Task: estimate the r²SCAN result for a (100)-oriented surface of orthorhombic ordered CdS0.2Se0.8 in Immm, #71 (3.9-Å-thick slab).
Answer: surface energy 0.38 J/m2

Q: What does MACE-MPA-0 (machine-learned potential) give for a (010)-oriented surface of monoclinic ordered Ga0.5Al0.5P0.5Sb0.5 in Cm, #8 (4.1-Å-thick slab)?
A: The surface energy is 0.43 J/m2.

Q: What does HSE give for the (11-20) surface of Cd4ZnS5 in R3m (6.1 Å film)?
A: The surface energy is 0.42 J/m2.

Task: estimate the HSE result for a (100)-oriented surface of tetragonal intermetallic RuZn3 in I4/mmm, #139 (9.3-Å-thick slab) (remark: doubtful: it includes the strain energy of another functional's geometry).
Answer: surface energy 1.75 J/m2